Calculated properties

transition state of F penetration into the stepped Rh(211) surface, F overlayer of 5.6 nm⁻² (4/cell), least-bound adatom between its lowest-energy sites at depth ≤ 2.15 Å and at 2.15–4.3 Å, the rest remaining on the surface by rev-vdW-DF2 (remark: the saddle leads to a state with a displaced host atom) -> F z-coordinate relative to the top atoms of the clean slab (positive towards vacuum) -2.77 Å, minimum F–Rh interatomic distance 2.04 Å, nearest-neighbor F–F distance between this atom and the rest of the layer 4.55 Å, net Bader charge of F -0.65 e
single neon atom on a suspended graphene membrane with one carbon atom missing by transition-state theory on RPBE-D3(0) on r2SCAN+rVV10 geometries (remark: not checked against measurements; a lower path may be missing; rough, by a factor of ten or more; no tunnelling) -> decadic logarithm of the sheet penetration rate (s⁻¹ per opening, from free gas at 1 bar, 25 °C) -109.4, decadic logarithm of the sheet penetration rate (s⁻¹ per opening, from free gas at 1 bar, 400 °C) -45.1
amorphous phase of In-Ga-Zn-O with 2:1:3 cation stoichiometry, O atom (neighbours Ga at 1.88 Å (which has 4 O), Zn at 2.00 Å (4 O), In at 2.14 Å (5 O), In at 2.38 Å (6 O)), pristine structure from quench run 7, 1 eV line broadening, absolute energy scale set by the measured peak of ZnO by LAK with a full core hole on r2SCAN geometries (remark: not checked against measurements; a learned potential made the glass) -> O K-edge XAS cross section at the maximum of the sole peak 1.14 Mb
indium zinc oxide (amorphous, 1 In per 1 Zn), Zn atom (bonded to 4 O; 3.29 Å from the defect) at an O vacancy with one H 4.1 Å away (charge -1; as H on metal; the missing O was bonded to 2 In and 2 Zn; the metals nearest to the vacant site are Zn at 1.6 Å, In at 1.8 Å, In at 2.5 Å, In at 3.1 Å and Zn at 3.3 Å) by HSE06 on r2SCAN geometries (remark: such values missed their lab check; a learned potential made the glass; metals trap two of the electrons, and in HSE06 such forms are almost never as stable as charge +1) -> ⁶⁷Zn NMR quadrupolar coupling parameter C_Q 27.8 MHz
amorphous SiO2 surface with 4.1 OH groups per nm², band of the Hf-N stretch of N bonded to two C and Hf (mixed with the skeletal bend at N bonded to two C and Hf; N-C stretch of CH2 bonded to C and N; the lower in wavenumber of 2 such; 2 modes per cell) at the reacting site before the step O-H* + O-Hf(NEtMe)3* → (O)2Hf(NEtMe)2* + HNEtMe (earlier: Hf(NEtMe)4 binds at O-H and loses NEtMe as HNEtMe), lateral cell size 1.5 nm² by DFT (PBEsol) (remark: not checked against measurements; one small patch, and a learned potential made the glass) -> IR intensity per cell from the dynamic dipole normal to the surface 2.9 km/mol
amorphous InGaZnO4 surface with 6.9 OH groups per nm², band of the bend of OH bonded to Ga and In (mixed with the bend of OH bonded to two Zn; the lower in wavenumber of 2 such; one mode per cell) at the reacting site before the step O-H* + HfCl4 → O-HfCl3* + HCl, lateral cell size 1.2 nm² by DFT (PBEsol) (remark: not checked against measurements; one small patch, and a learned potential made the glass) -> IR intensity per cell from the dynamic dipole normal to the surface 0.8 km/mol
single N atom adsorbed on clean MgO(100) by r2SCAN+rVV10 (remark: not checked against measurements) -> Eb of the adatom relative to the free atom (negative = bound) -0.924 eV
gaseous Pt(CH3)2Cp(OH) by ωB97X-D3(BJ) -> permanent dipole moment 3.42 D
Ge(100)-(2×1) with one SH and one H on each dimer, all SH on the same side of the dimer row, etch step (*Ge)2(*GeH)Ge(SH) + HF(g) + H2O(g) → (*Ge)2(*GeH)GeF + H2O(g) + H2S(g) (HF replacing SH, with H2O as the proton's relay), initial-state site: d(Ge–S) = 2.26 Å, d(Ge–Ge) = 2.45, 2.46, 2.50 Å, cell area 1.28 nm² by transition-state theory on HSE06-D3(BJ)//r2SCAN+rVV10 (remark: r2SCAN+rVV10 missed its lab check on barriers; the products lie above the transition state) -> log10(k/s⁻¹) from the adsorbed state at 25 °C -7.2, log10(k/s⁻¹) from the adsorbed state at 250 °C 0.8, log10(k/s⁻¹) from the adsorbed state at 600 °C 5.1
gallium zinc oxide (amorphous, 1 Ga per 5 Zn), O atom (bonded to 1 Ga and 2 Zn; 3.96 Å from the defect) at an O vacancy (charge +2; the missing O was bonded to 4 Zn; nearest metals Zn at 2.1 Å, Zn at 2.4 Å, Zn at 2.6 Å, Zn at 3.0 Å and Ga at 3.2 Å) by HSE06 on r2SCAN geometries (remark: such values missed their lab check; a learned potential made the glass; includes a lasting rearrangement of the glass) -> ¹⁷O quadrupolar coupling constant C_Q 3.44 MHz
amorphous HfO2 with 6.7 OH per nm², then modified (added HF: 0.8 per nm²), recoil ejection of F from the surface, T = 0 K, cell area A = 1.19 nm², E_recoil = 8.904 eV, outward and ⊥ surface, F bound to 1 surface Hf, height −0.48 Å relative to the topmost atom, single trajectory by r2SCAN molecular dynamics (remark: the fragment may still share charge with the slab where its flight was stopped; a learned potential made the glass) -> force on fluorine directed back towards the surface at 5.79 fs 2.64 eV/Å, force on fluorine directed back towards the surface at 12.06 fs 2.22 eV/Å, force on fluorine directed back towards the surface at 17.75 fs 1.76 eV/Å, force on fluorine directed back towards the surface at 25.09 fs 1.38 eV/Å, force on fluorine directed back towards the surface at 33 fs 1.06 eV/Å, force on fluorine directed back towards the surface at 39.98 fs 0.83 eV/Å
Si(100)-(2×1):F with one F on each dimer atom, etch step (*Si)2SiF2 + Br(g) → (*Si)SiBrF2 + *Si• (Br• breaking the Si-Si back bond; once the site has reacted with 1 F2), lateral cell area of 1.18 nm² by rev-vdW-DF2//r2SCAN+rVV10 (remark: not checked against measurements; without the halogen atom's spin-orbit coupling) -> energy change of reaction from isolated reactants to product, best site found -1.45 eV
clean GaN(10-10), surface N atom (bonded to Ga, and to C of the adsorbate; 1.9 Å above the adsorbate-free surface's top heavy atom) beside reacted W(CO)6 (split into C6O5W (on Ga and N) and O (on Ga)), surface concentration Γ = 1.01 nm⁻² by HSE06 ΔSCF on r2SCAN+rVV10 geometries (remark: its lab check passed, but had no case like this; other products may be lower) -> N 1s BE (vs. E_vac of the adsorbate-free surface, one-point calibration to experiment) 403.21 eV, N 1s BE shift from the substrate signal 1.42 eV
surface reaction Al(CH2CHCH2)Cl_ads → AlCl_ads + CH2CHCH2_ads on Ni2Al3(10-11), Al termination by optB88-vdW//rev-vdW-DF2 (remark: the same calculation in rev-vdW-DF2 missed its lab check) -> activation energy from the adsorbed reactant 0.72 eV
aqueous cleavage of the Si-O bond of SiF-O at a corner of the cube Si8O12, whose other corners bear H (a cluster model of SiO2) by HF2⁻, extra explicit waters: 3, etchant: 1 M, mechanism: associative, path: alternative to the lowest found by ωB97M-V/SMD//B3LYP-D4 (remark: this method missed its lab check) -> Gibbs energy of activation at 25 °C taken as the largest increase from the reactants or any preceding minimum 51.2 kJ mol⁻¹
Al (fcc) sigma-3 (112)[1-10] symmetric tilt grain boundary containing Ga, solute on the Al site 0.5 Å away from the interface plane, boundary area of 0.78 nm² per solute atom by r2SCAN meta-GGA (remark: this method missed its lab check) -> segregation energy relative to a substitutional site in bulk Al (negative = favorable segregation) -0.18 eV
β-Si3N4 (0001) surface without adsorbates, surface N atom (bonded to 2 Si, and to Zr of the adsorbate; 0.3 Å below the adsorbate-free surface's top heavy atom; one of 3 alike) beside intact adsorbed ZrCp(NMe2)3, surface concentration Γ = 0.67 nm⁻² by PBEsol ΔSCF on r2SCAN+rVV10 geometries (remark: its lab check passed, but had no case like this; the surface is metastable, as it has a lower form; partly dissociated, with a bond stretched by over 18%) -> N 1s BE (vs. E_vac of the adsorbate-free surface, one-point calibration to experiment) 402.18 eV, N 1s BE shift from the substrate signal -0.63 eV
carbon interstitial (C_i) in the vicinity of the Al2O3–4H-SiC(0001) interface, amorphous Al2O3 on 4H-SiC(000-1) (C face), interface no. 2, 4.4 Å from the interface into the Al2O3, coordinated by 1 Al + 2 O at q = +2 and by 3 Al + 1 O at q = -2 by HSE06 hybrid DFT (remark: one site in one model; the glass itself may hold the carrier; includes a wider rearrangement of the stack; the defect moves or rebonds away from this site; this method missed its lab check) -> ε(-1/-2) − E_VBM, 4H-SiC 2.39 eV, EC − ε(-1/-2) of 4H-SiC 0.75 eV, Fermi level above the amorphous Al2O3 VBM at which charge states -1 and -2 have equal formation energy 4.43 eV, depth of the (-1/-2) defect level below the conduction band edge of amorphous Al2O3 1.01 eV
α-Ga2O3 (R-3c) doped with W on 3.12% of the Ga sites (1.3×10²¹ cm⁻³), neutral-dopant supercell, cell held at the pristine r2SCAN lattice, point symmetry 3 at the site, spin-orbit coupling omitted by HSE06 on r2SCAN geometries (remark: not checked against measurements) -> percentage contribution of tungsten to the conduction band minimum (CBM) 0.7 %, CB edge exchange splitting (minority spin minus majority spin) 0.030 eV
amorphous In-Ga oxide (In:Ga = 2:1), Ga atom (neighbours O at 1.86, 1.90, 1.94, 2.07 and 2.08 Å; nearest metal Ga at 3.15 Å), defect-free, quenched sample 4 by r2SCAN meta-GGA (remark: not checked against measurements; a learned potential made the glass) -> Ga 1s BE shift (initial state only) vs. mean Ga BE of the defect-free film 0.42 eV
short-circuited Pt(111)/Hf0.5Zr0.5O2(111)/Pt(111) capacitor with the film in the ferroelectric Pca2_1 phase, 6 cation planes thick, ordered alloy, fcc Pt strained to fit the film, abrupt single-domain model, polarization counted from cubic fluorite, polarized from bottom to top, with one O vacancy just under cation plane 3 from the bottom (by its place in the cubic fluorite), on a site that is fourfold in the bulk, one per 45 Å², neutral cell, planes counted from the interface that the polarization points away from by r2SCAN+rVV10 (remark: not checked against measurements; an electrode reconstructed) -> avg. cation Bader charge, cation plane no. 1 2.57 e, avg. cation Bader charge, cation plane no. 2 2.67 e, avg. cation Bader charge, cation plane no. 3 2.67 e, avg. cation Bader charge, cation plane no. 4 2.68 e, avg. cation Bader charge, cation plane no. 5 2.67 e, avg. cation Bader charge, cation plane no. 6 2.58 e
clean ZrN(100) surface, ordered monolayer of the thiol C10H5F17S (R-SH → RS* + ½ H2, R = 1H,1H,2H,2H-perfluorodecyl), 2-molecule cell, 2.73 molecules/nm² by r2SCAN+rVV10 on rev-vdW-DF2 geometries (remark: this kind of calculation missed its lab check; such changes were mostly too negative) -> WF shift vs. uncoated substrate 1.14 eV
amorphous phase of In-Ga-Zn-O with 5:1:6 cation stoichiometry, Zn atom (bonded to 5 O; 3.99 Å from the defect) at an O vacancy (charge +2; the missing O was bonded to 4 Zn; nearest metals Zn at 2.0 Å, Zn at 2.1 Å, Zn at 2.1 Å, Zn at 2.3 Å and Ga at 3.3 Å) by HSE06 on r2SCAN geometries (remark: such values missed their lab check; a learned potential made the glass; the sign means little, as η is near 1) -> ⁶⁷Zn NMR quadrupolar coupling parameter C_Q -20.6 MHz
substitutional N on the O site in amorphous Ga-Zn-O (Ga:Zn = 1:1), at an O position whose bonds measured 1.86 and 1.87 Å to Ga and 1.93 Å to Zn before the defect was introduced by DD-PBE0 (remark: a learned potential made the glass; not checked against measurements, and a related check on crystals missed; one site in one model) -> energy of the oxygen vacancy filling reaction with half a molecule of N2 (defect charge 0 unfilled and -1 filled, Fermi level at the conduction band minimum, negative if favoured) -0.42 eV, energy of the oxygen vacancy filling reaction with half a molecule of N2 (defect charge +2 unfilled and -1 filled, Fermi level at the conduction band minimum, negative if favoured) -2.71 eV
one adsorbed Bi atom on an Os(0001) substrate by r2SCAN+rVV10 -> d_min(adatom–Os) at the lowest-energy adsorption site 2.77 Å, had at the global-minimum site (zero at the clean surface's outermost atom) 2.26 Å, Bader charge at the most stable site 0.37 e, adatom spin moment magnitude (Hirshfeld) at the preferred adsorption site 0.00 μB, energy of the hcp hollow relative to the fcc hollow -0.050 eV
Al4Sb3As in #215, Ta_i, ordered alloy, chemical potentials referenced to the elemental phases by rev-vdW-DF2 with HSE06 band edges (remark: a lower state may be missing; not checked against measurements) -> formation energy with the Fermi level at midgap 3.05 eV, preferred defect charge q with the electron chemical potential at mid-gap 1 e
BiSbTe3 in #10, F_i, ordered alloy by DD-RSH-CAM (remark: a lower state may be missing; a charge may not be stable; a further charge may be stable; this method missed its lab check) -> highest stable charge state 1 e, minimum stable charge q_min -1 e
fluorine-on-oxygen substitutional defect in amorphous indium-gallium-zinc oxide (In:Ga:Zn molar ratio of 1:1:2), relative to half a molecule each of F2 and O2, electron chemical potential at the CBM, O site with original nearest neighbours Ga at 1.84, 1.88 Å and Zn at 1.97 Å by HSE06 hybrid DFT (remark: a learned potential made the glass; not checked against measurements; one site in one model; includes a lasting rearrangement of the glass) -> energy of formation for charge state +1 -0.74 eV
α-aluminium oxide, Ga_Al–Ga_Al, charge +1, spin 1/2, about C1 symmetry, nucleus: Al with 6 O at 1.82 to 1.99 Å, 1.86 Å from the atom with the most spin by HSE06 hybrid DFT (remark: the isotropic part lacks core polarization) -> isotropic hyperfine parameter a for ²⁷Al -25.9 MHz, b(²⁷Al) = (A∥ − A_iso)/2 0.90 MHz
amorphous phase of In-Ga-Zn-O with 5:1:3 cation stoichiometry, O atom (bonded to 4 In; to 3 In without the defect; 3.98 Å from the defect) at an O vacancy holding one H (charge -1; as H on metal; the missing O was bonded to 3 In and 1 Zn; nearest metals In at 1.6 Å, In at 2.0 Å, Zn at 2.1 Å, In at 2.7 Å and In at 3.4 Å) by r2SCAN meta-GGA (remark: such values missed their lab check; a learned potential made the glass; it may ionize in a larger cell; metals trap two of the electrons, and in HSE06 such forms are almost never as stable as charge +1) -> ¹⁷O quadrupolar coupling constant C_Q 3.45 MHz, electric field gradient asymmetry parameter 0.36
(Si2Ga)≡N• dangling bond near the Si3N4/polar Al0.25Ga0.75N interfaces, a-Si3N4, 1.4 Å from interface 1 on metal-polar Al0.25Ga0.75N(0001) by HISS (remark: one site in one model; the glass itself may hold the carrier; the carrier is trapped on other atoms nearby; the same calculation in HSE06 missed its lab check) -> energy of the +1/0 transition level relative to the valence-band edge of Al0.25Ga0.75N 0.67 eV
V_O near the interface of amorphous Al2O3 deposited on monolayer MoS2, interface 2, depth 2.6 Å into a-Al2O3, 3 aluminum neighbors by HSE06+D3(BJ) (remark: one site in one model; a nearby site is lower; a lower state of another sort isn't counted; not converged with the cell's size; a lower structure may be missing; this method missed its lab check; includes rebonding) -> frozen-geometry +1 → +2 transition level above the valence-band top of monolayer MoS2 -0.01 eV, lattice relaxation energy following the vertical +1 → +2 transition 1.75 eV, configuration-coordinate difference ΔQ between the +2 and +1 charge states 6.8 amu^½ Å